## W2As3 in C2/m, monoclinic, neutral v_W defect (6-fold site), supercell of 30 atoms, under arsenic-rich conditions
MACE-MPA-0 (machine-learned potential) results
defect formation energy: 1.32 eV

## nickel monoaluminide (NiAl) in R-3m, rhombohedral, Cd_Al defect, on 1 of 16 sublattice sites
PBE results
lattice constant a: 2.751 Å
lattice constant c: 11.75 Å
mean distance from the doped site to its 12 nearest neighbours: 2.703 Å
change in volume per atom: 1.764 %